Simulation summary

Fischer's salt (K3CoN6O12), neutral nitrogen vacancy (V_N), relative to the pure elements, supercell of 44 atoms by DFT-PBEsol -> energy of formation 1.45 eV